Crystal	Symmetry	System	Theory	Remark	Result
Al2GaN3	Immm	on the lattice of Sc2GaN3	DFT (PBEsol)	-	average nearest-neighbor distance 2.165 Å; mean distance d_avg of the 6 nearest atoms from the Al site 2.189 Å
InScAl2N4	I-4	on the lattice of InGaAl2N4	DFT (PBEsol)	-	average nearest-neighbor distance 1.922 Å; mean distance d_avg of the 4 nearest atoms from the Sc site 2.053 Å
B32 LiGa	-	-3% (001) biaxial strain, out-of-plane dimension fixed	DFT (PBEsol)	doubtful	average nearest-neighbor distance 2.611 Å; minimum distance from Ga to its nearest neighbors 2.611 Å; d_max from Ga to its first coordination shell 2.611 Å
PbHg2	P6/mmm, hexagonal	in the NaHg2 lattice	DFT (PBEsol)	-	average nearest-neighbor distance 3.006 Å; mean distance d_avg of the 14 nearest atoms from the Pb site 3.303 Å
caesium peroxide	Immm, orthorhombic	+2.4% (001) biaxial strain, out-of-plane dimension fixed	DFT (r2SCAN)	-	average nearest-neighbor distance 2.248 Å; minimum distance from O to its nearest neighbors 1.514 Å; d_max from O to its first coordination shell 1.514 Å
zirconium boride	P6/mmm, hexagonal	in the TaB2 lattice	DFT (PBEsol)	-	average nearest-neighbor distance 1.996 Å; mean distance d_avg of the 12 nearest atoms from the Zr site 2.423 Å
SrMg2Bi2	P-3m1	on the lattice of CaMg2Bi2	DFT (PBEsol)	-	average nearest-neighbor distance 2.976 Å; mean distance d_avg of the 6 nearest atoms from the Sr site 3.313 Å
antifluorite disodium selenide	Fm-3m, cubic	+2% (110) biaxial strain, out-of-plane dimension fixed	DFT (PBEsol)	-	average nearest-neighbor distance 2.961 Å; minimum distance from Se to its nearest neighbors 2.961 Å; d_max from Se to its first coordination shell 2.990 Å
SnTe	R-3m	on the lattice of GeTe	DFT (PBEsol)	-	average nearest-neighbor distance 2.970 Å; mean distance d_avg of the 6 nearest atoms from the Sn site 2.970 Å
ScGaN2	R-3m, rhombohedral	in the ScInN2 lattice	DFT (PBEsol)	-	average nearest-neighbor distance 2.272 Å; mean distance d_avg of the 6 nearest atoms from the Ga site 2.262 Å
HfV2NbN4	P-6m2, hexagonal	-	DFT (PBEsol)	-	average nearest-neighbor distance 2.105 Å; lattice parameter along the a axis 2.899 Å; cell length c 10.61 Å; mean distance d_avg of the 6 nearest atoms from the V site 2.080 Å
TiC	Fm-3m	on the lattice of ZrC	DFT (PBEsol)	-	average nearest-neighbor distance 2.334 Å; mean distance d_avg of the 6 nearest atoms from the Ti site 2.334 Å
AlB2P2As	I-4m2, tetragonal	uniaxial [001] strain of +1.5%, laterally clamped	DFT (PBEsol)	-	average nearest-neighbor distance 2.092 Å; minimum distance from As to its nearest neighbors 2.106 Å; d_max from As to its first coordination shell 2.106 Å
BaAuAs	P63/mmc	on the lattice of BaAuSb	DFT (PBEsol)	-	average nearest-neighbor distance 3.021 Å; mean distance d_avg of the 3 nearest atoms from the As site 2.741 Å
Hf2TiC3	Immm	on the lattice of Nb2TiC3	DFT (PBEsol)	-	average nearest-neighbor distance 2.179 Å; mean distance d_avg of the 6 nearest atoms from the Hf site 2.215 Å
Ti3AlB	Pm-3m, cubic	in the Ti3AlC lattice	DFT (PBEsol)	-	average nearest-neighbor distance 2.242 Å; mean distance d_avg of the 6 nearest atoms from the B site 2.070 Å
CuTlS2	I-42d, tetragonal	in the CuTlSe2 lattice	DFT (r2SCAN)	-	average nearest-neighbor distance 2.489 Å; mean distance d_avg of the 2 nearest atoms from the S site 2.413 Å
SrPd2Ge2	I4/mmm	on the lattice of CaPd2Ge2	DFT (r2SCAN)	-	average nearest-neighbor distance 2.652 Å; mean distance d_avg of the 16 nearest atoms from the Sr site 3.312 Å
yttrium disilicide	P6/mmm, hexagonal	in the YGa2 lattice	DFT (r2SCAN)	-	average nearest-neighbor distance 2.665 Å; mean distance d_avg of the 3 nearest atoms from the Si site 2.409 Å
PbGe	F-43m, cubic	in the SnGe lattice	DFT (PBEsol)	-	average nearest-neighbor distance 2.645 Å; mean distance d_avg of the 4 nearest atoms from the Pb site 2.645 Å
Rb2PtSe2	Immm, orthorhombic	in the Rb2PtS2 lattice	DFT (PBEsol)	-	average nearest-neighbor distance 2.796 Å; mean distance d_avg of the 2 nearest atoms from the Se site 2.444 Å
Cu3Ni	P-6m2	on the lattice of Ru3Ni	DFT (PBEsol)	-	average nearest-neighbor distance 2.565 Å; mean distance d_avg of the 12 nearest atoms from the Cu site 2.628 Å
SnSe2	P-3m1	on the lattice of SnS2	PBE+D3(BJ)	-	average nearest-neighbor distance 2.674 Å; mean distance d_avg of the 3 nearest atoms from the Se site 2.674 Å
CaNi2	Fd-3m, cubic	in the CaPd2 lattice	DFT (PBEsol)	-	average nearest-neighbor distance 2.844 Å; mean distance d_avg of the 6 nearest atoms from the Ni site 2.690 Å